Calculated properties

BiLuSr$_{2}$O$_{6}$ (#12)
functional: WC
remark: doubtful: it includes the strain energy of another functional's geometry
formation energy: -2.50 eV per atom

LaTaNbAu2 (I-4m2)
functional: PET-OMAD-S (machine-learned potential)
formation energy: -0.11 eV per atom

Al$_{4}$GaInPd$_{4}$ (#12)
functional: r²SCAN+rVV10
formation energy: -0.67 eV per atom

SnSi$_{6}$C (#8)
functional: BEEF-vdW
formation energy: 0.23 eV per atom